We ran DD-PBE0 on HSE06 geometries on Ga_C in carbon (Fd-3m) (charge 0, spin 1/2, about C3v symmetry, nucleus: C with 4 C at 1.53 to 1.54 Å, 3.72 Å from the atom with the most spin, mean of 3 alike) and found that its ¹³C Fermi contact term a is 3.38 MHz, its dipolar part of the ¹³C hyperfine interaction, (A∥ − A_iso)/2 is 1.49 MHz and its spin density integrated over the atom's Voronoi cell is 0.009 electrons. We ran PBEsol on HSE06 geometries on the (O_C–Ge_Si) defect complex in 4H-silicon carbide (P63mc) (4H polytype, charge +1, spin 1/2, on the hexagonal site of C and the quasi-cubic site of Si, about Cs symmetry, nucleus: C with 3 Si at 1.87 to 1.88 Å and 1 Ge at 1.93 Å, 1.93 Å from the atom with the most spin, mean of 2 alike) and found that its ¹³C Fermi contact term a is 4.60 MHz, its dipolar part of the ¹³C hyperfine interaction, (A∥ − A_iso)/2 is 3.56 MHz and its spin density integrated over the atom's Voronoi cell is 0.040 electrons.